{"compound": "HfO2(-111) (monoclinic, clean surface)", "system": "one impact of a neutral 50 eV Kr atom, incidence along the surface normal, lateral distance 0.80 Å to the O atom 1.2 Å below the top and 1.59 Å to the Hf atom 1.2 Å below the top, slab temperature 0 K, at peak projectile force", "method": "r2SCAN meta-GGA", "remark": "not checked against measurements; one trajectory, not a mean", "potential energy relative to the slab at rest and the projectile at infinity [eV]": 19.48}
{"compound": "F-modified Si(100) (13.5 F nm⁻² added to the bare p(2×2) buckled-dimer reconstruction)", "system": "one impact of a neutral 25 eV H atom, normal incidence, aimed 0.1 Å from the highest Si atom, on a line passing 1.30 Å from F 0.8 Å above the top and 1.50 Å from F 0.6 Å above the top, slab at 0 K, at the moment of greatest force on the projectile", "method": "r2SCAN+rVV10 on r2SCAN geometries", "remark": "not checked against measurements; the pseudopotentials make the closest collision's repulsion too low; one trajectory, not a mean", "potential energy relative to the slab at rest and the projectile at infinity [eV]": 24.20}
{"compound": "structurally reorganized variant of NH2- and NH-bearing amorphous Si3N4", "system": "one impact of a neutral 5 eV O atom, incident along the normal, aimed at a point 0.1 Å from the highest Si atom, on a line that passes 0.60 Å from H 0.7 Å above the top and 0.66 Å from N at the top, slab at 0 K, at the moment of the greatest force on the projectile", "method": "r2SCAN meta-GGA", "remark": "not checked against measurements; one trajectory, not a mean; a learned potential made the glass", "potential energy relative to the slab at rest and the projectile at infinity [eV]": 2.07}